crystal; case; theory; remark; infrared intensity (per cell, field normal to the surface) [km/mol]
hydroxylated α-cristobalite SiO2(101) (single silanols, 4.9 OH/nm²); band of the bend of OH bonded to Hf (2 modes per cell) at the reacting site after the step Hf-O-H* + SiH3(NiPr2) → Hf-O-SiH3* + HNiPr2 (earlier: HfCl4 binds at O-H and loses Cl as HCl, then H2O replaces the grafted group's Cl with OH, releasing HCl (three times)), 1.6 nm² cell; DFT (PBEsol); "not checked against measurements; the product may have lower forms; less sure, as it couples to atoms that were held"; 20
(2×1)-reconstructed Si(100) surface with each dimer capped by one OH and one H and all OH on the same side of the row; "band of the rock of CH3 bonded to Si (mixed with the antisymmetric Si-C stretch of CH3 bonded to Si; the 3rd highest in wavenumber of 3 such; 3 modes per cell) at the reacting site after the step O-H* + SiMe3(NMe2) → O-SiMe3* + HNMe2, 1.2 nm² cell"; r²SCAN+rVV10; "not checked against measurements; this method's intensities are noisy on Si and Ge, and weak ones by twofold or more; the product may have lower forms"; 0.7